| formula | system | theory | remark | result |
|---|---|---|---|---|
| polar orthorhombic (Pca21) Hf0.5Zr0.5O2 with Ga on 12.5% of the cation sites and compensating vacancies on 3.12% of the O sites | (001) film at -2% biaxial strain, one quasi-random Hf14Zr14Ga4O62 cell, lowest unconstrained path found for polarization reversal in 32 formula units | HSE06 on r2SCAN+rVV10 geometries | not checked against measurements; may be too low | polarisation switching barrier 40.9 meV per formula unit |
| hafnium-doped wurtzite AlN (6.25% of the cation sites) with 2.08% compensating cation vacancies | (0001) film at -1% biaxial strain, one quasi-random Al44Hf3N48 cell, lowest unconstrained path found for polarization reversal in 48 formula units | r2SCAN+rVV10 | not checked against measurements | polarisation switching barrier 83.9 meV per formula unit |
| polar orthorhombic (Pca21) Hf0.5Zr0.5O2 with S on 1.56% of the anion sites | stress-free, one quasi-random Hf16Zr16O63S cell, uniform polarization reversal with oxygen crossing the cation planes, through Pbcm | r2SCAN+rVV10 | not checked against measurements | polarisation switching barrier 131.6 meV per formula unit; energy difference between the reversed and initial states at fixed dopant positions 0.9 meV per formula unit; spontaneous polarization Ps (half the switched charge along c) 64.2 μC cm⁻² |
| Pca2₁ Hf0.5Zr0.5O2 with 3.12% Zn on cation sites, compensated by vacancies on 1.56% of O sites | (001) film at +2% biaxial strain, one quasi-random Zr16Hf15ZnO63 cell, uniform polarization reversal with the polar and spacer layers swapping roles | r2SCAN+rVV10 | not checked against measurements; the path passes a structure below both polar states | polarisation switching barrier 17.6 meV per formula unit |
| polar orthorhombic (Pca21) Hf0.25Zr0.75O2 with La on 6.25% of the cation sites and compensating vacancies on 1.56% of the O sites | stress-free, one quasi-random Zr23Hf7La2O63 cell, uniform polarization reversal with oxygen crossing the cation planes, through Pbcm | PBEsol | not checked against measurements | polarisation switching barrier 130.8 meV per formula unit; energy difference between the reversed and initial states at fixed dopant positions 4.8 meV per formula unit; spontaneous polarization Ps (half the switched charge along c) 65.4 μC cm⁻² |
| wurtzite ZnO with In on 12.5% of the cation sites and compensating vacancies on 6.25% of the cation sites | stress-free, one quasi-random Zn39In6O48 cell, uniform polarization reversal through the layered hexagonal structure | HSE06 on r2SCAN+rVV10 geometries | not checked against measurements | polarisation switching barrier 70.3 meV per formula unit |
| polar orthorhombic (Pca21) ZrO2 with Sr on 3.12% of the cation sites and Mo on 3.12% of the cation sites | stress-free, one quasi-random Zr30SrMoO64 cell, uniform polarization reversal with the polar and spacer layers swapping roles | HSE06 on r2SCAN+rVV10 geometries | not checked against measurements | polarisation switching barrier 23.2 meV per formula unit |
| HfO2:S in the polar Pca21 orthorhombic phase, 3.12% anion-site substitution | stress-free, Hf32O62S2 cell, uniform polarization reversal through the tetragonal structure | LDA | not checked against measurements; the tetragonal structure is distorted | polarisation switching barrier 106.2 meV per formula unit; energy difference between the reversed and initial states at fixed dopant positions 0.0 meV per formula unit; spontaneous polarization Ps (half the switched charge along c) 62.0 μC cm⁻² |
| wurtzite Al0.75Sc0.25N with Zr on 6.25% of the cation sites and compensating vacancies on 2.08% of the cation sites | (0001) film at -2% biaxial strain, one quasi-random Al32Sc12Zr3N48 cell, lowest unconstrained path found for polarization reversal in 48 formula units | PBEsol | not checked against measurements | polarisation switching barrier 67.0 meV per formula unit |
| Pca2₁ Hf0.5Zr0.5O2 with 6.25% Sn on the cation sites | (111) film at 0% biaxial strain, one quasi-random Hf15Zr15Sn2O64 cell, uniform polarization reversal with the polar and spacer layers swapping roles | r2SCAN | not checked against measurements; another path to the same state is lower | polarisation switching barrier 50.7 meV per formula unit |
| polar orthorhombic (Pca21) HfO2 with Y on 6.25% of the cation sites and Mo on 3.12% of the cation sites | stress-free, one quasi-random Hf29Y2MoO64 cell, uniform polarization reversal with the polar and spacer layers swapping roles | r2SCAN | not checked against measurements; another path to the same state is lower | polarisation switching barrier 55.6 meV per formula unit |
| Pca2₁ HfO2 with 6.25% In on cation sites, compensated by vacancies on 1.56% of O sites | (111) film at -2% biaxial strain, one quasi-random Hf30In2O63 cell, uniform polarization reversal with the polar and spacer layers swapping roles | r2SCAN | not checked against measurements | polarisation switching barrier 46.9 meV per formula unit; energy difference between the reversed and initial states at fixed dopant positions 13.5 meV per formula unit; spontaneous polarization Ps (half the switched charge along c) 51.4 μC cm⁻² |
| Pca2₁ ZrO2 with 6.25% In on cation sites, compensated by vacancies on 1.56% of O sites | (001) film at -2% biaxial strain, one quasi-random Zr30In2O63 cell, uniform polarization reversal with oxygen crossing the cation planes, through Pbcm | r2SCAN | not checked against measurements | polarisation switching barrier 140.0 meV per formula unit; energy difference between the reversed and initial states at fixed dopant positions 9.8 meV per formula unit; spontaneous polarization Ps (half the switched charge along c) 66.6 μC cm⁻² |
| w-Al0.67Sc0.33N:(Si,C) with Si substituting 8.33% of cations and C substituting 8.33% of anions | stress-free, one quasi-random Al28Sc16Si4C4N44 cell, uniform polarization reversal through the layered hexagonal structure | r2SCAN+rVV10 | not checked against measurements | polarisation switching barrier 147.3 meV per formula unit; energy difference between the reversed and initial states at fixed dopant positions 47.1 meV per formula unit; spontaneous polarization Ps (half the switched charge along c) 109.8 μC cm⁻² |
| wurtzite Zn0.67Mg0.33O with Li on 4.17% of the cation sites and compensating vacancies on 2.08% of the O sites | stress-free, one quasi-random Zn30Mg16Li2O47 cell, lowest unconstrained path found for polarization reversal in 48 formula units | PBEsol | not checked against measurements; its saddle is one of uniform reversal | polarisation switching barrier 45.2 meV per formula unit |
| polar orthorhombic (Pca21) HfO2 with Be on 3.12% of the cation sites and compensating vacancies on 1.56% of the O sites | (111) film at +2% biaxial strain, one quasi-random Hf31BeO63 cell, uniform polarization reversal with oxygen crossing the cation planes, through Pbcm | r2SCAN+rVV10 | not checked against measurements | polarisation switching barrier 198.4 meV per formula unit; energy difference between the reversed and initial states at fixed dopant positions 20.9 meV per formula unit; spontaneous polarization Ps (half the switched charge along c) 75.7 μC cm⁻²; Ps along the film normal 43.3 μC cm⁻² |
| polar orthorhombic (Pca21) ZrO2 with Er on 6.25% of the cation sites and compensating vacancies on 1.56% of the O sites | (001) film at -2% biaxial strain, one quasi-random Zr30Er2O63 cell, uniform polarization reversal with oxygen crossing the cation planes, through Pbcm | LDA | not checked against measurements | polarisation switching barrier 121.4 meV per formula unit; energy difference between the reversed and initial states at fixed dopant positions 1.5 meV per formula unit; spontaneous polarization Ps (half the switched charge along c) 67.5 μC cm⁻² |
| polar orthorhombic (Pca21) Hf0.5Zr0.5O2 with Sr on 3.12% of the cation sites and compensating vacancies on 1.56% of the O sites | (001) film at +1% biaxial strain, one quasi-random Zr16Hf15SrO63 cell, uniform polarization reversal through the tetragonal structure | LDA | not checked against measurements | polarisation switching barrier 53.6 meV per formula unit; energy difference between the reversed and initial states at fixed dopant positions 24.2 meV per formula unit; spontaneous polarization Ps (half the switched charge along c) 48.6 μC cm⁻² |
| wurtzite AlN co-doped with Li (12.5% of cation sites) and P (12.5% of cation sites) | stress-free, one quasi-random Al36Li6P6N48 cell, uniform polarization reversal through the layered hexagonal structure | r2SCAN+rVV10 | not checked against measurements | polarisation switching barrier 150.1 meV per formula unit; energy difference between the reversed and initial states at fixed dopant positions -53.1 meV per formula unit; spontaneous polarization Ps (half the switched charge along c) 130.8 μC cm⁻² |
| polar orthorhombic (Pca21) HfO2 with Sr on 6.25% of the cation sites and Mo on 6.25% of the cation sites | stress-free, one quasi-random Hf28Sr2Mo2O64 cell, lowest unconstrained path found for polarization reversal in 32 formula units | r2SCAN+rVV10 | not checked against measurements; the saddle is unconfirmed | polarisation switching barrier 15.4 meV per formula unit |
| wurtzite GaN with 16.7% Sb on the cation sublattice | stress-free, one quasi-random Ga40Sb8N48 cell, lowest unconstrained path found for polarization reversal in 48 formula units | r2SCAN+rVV10 | not checked against measurements; may not be the barrier out of the starting state; the saddle is unconfirmed | polarisation switching barrier 61.2 meV per formula unit |
| polar orthorhombic (Pca21) HfO2 with N on 1.56% of the anion sites and H on 1.56% of the anion sites | stress-free, Hf32O62NH cell, uniform polarization reversal with oxygen crossing the cation planes, through Pbcm | HSE06 on r2SCAN+rVV10 geometries | not checked against measurements | polarisation switching barrier 189.7 meV per formula unit |
| polar orthorhombic (Pca21) ZrO2 with Sc on 6.25% of the cation sites and V on 6.25% of the cation sites | stress-free, one quasi-random Zr28Sc2V2O64 cell, uniform polarization reversal with oxygen crossing the cation planes, through Pbcm | HSE06 on r2SCAN+rVV10 geometries | not checked against measurements | polarisation switching barrier 148.5 meV per formula unit |
| wurtzite Al0.67Sc0.33N co-doped with Ca (2.08% of cation sites) and Ti (2.08% of cation sites) | stress-free, one quasi-random Al30Sc16TiCaN48 cell, lowest unconstrained path found for polarization reversal in 48 formula units | r2SCAN | not checked against measurements | polarisation switching barrier 76.2 meV per formula unit |